Calculated properties

compound & symmetry & system & theory & remark & result \\
\hline
TiPo(10-10) & P6_3/mmc & 12.9 Å slab & r2SCAN meta-GGA & - & E_surf -0.06 J m-2 \\
Hg2Zn2STe3(010) & Cm & 6.5 Å slab & HSE12 & - & VBM depth below vacuum 6.06 eV \\
Ag2Al2STe3 & C2 & P substituting for S (P_S), 1 in every 6 substituted & HSE06 hybrid DFT & - & calculated maximum gap around the Fermi energy 1.841 eV; calculated E_gap (HOMO-LUMO) 0.000 eV \\
B3N2P & C222 & neutral vacant N site (Va_N) (site 1 of 3), 72-site supercell & HSE06 hybrid DFT & - & calculated maximum gap around the Fermi energy 0.924 eV; calculated E_gap (HOMO-LUMO) 0.924 eV; net spin magnetisation per cell 1 μB; largest local magnetic moment (spin contribution) 0.072 μB \\
In5Sn2Bi4 & P2/m & neutral Bi-on-Sn antisite, 33-atom cell & HISS & - & DOS within ~0.4 eV of E_F 0.400 states/eV per atom \\
ZrTiTa2N4 & Pmm2 & neutral vacant N site (Va_N) (next to 3 Ta, 1 Ti and 2 Zr), 32-site supercell & r2SCAN meta-GGA & - & mean outward NN displacement Δr around the defect 0.009 Å; maximum host-atom displacement 0.072 Å \\
YPdAuAg(100) & I-4m2 & 6.2 Å slab & HSE06 hybrid DFT & doubtful: it includes the strain energy of another functional's geometry & E_surf 1.11 J m-2 \\
VMnGaC & P-3m1 & neutral N interstitial (N_i), 32-site supercell & r2SCAN meta-GGA & doubtful & net spin magnetisation per cell 19.25 μB \\
Sc2Zn2O5(10-10) & P-3m1 & 11.0 Å slab & SevenNet-l3i5 (machine-learned potential) & - & E_surf 1.12 J m-2 \\
Ba8Pt2Pd3 & C2/m & neutral vacant Pd site (Va_Pd) (site 1 of 2), 26-site supercell & GGA-PBEsol & - & DOS within ~0.4 eV of E_F 0.564 states/eV per atom \\
TaSn2S4Se2 & C2/m & nanosheet, 1 monolayer & r2SCAN+D3(BJ) & - & energy of cleavage 0.31 J m-2 \\
TaCo4Ag & F-43m & Au substituting for Ag (Au_Ag), 1 in every 4 substituted & GGA-PBEsol & - & substitutional energy -0.57 eV \\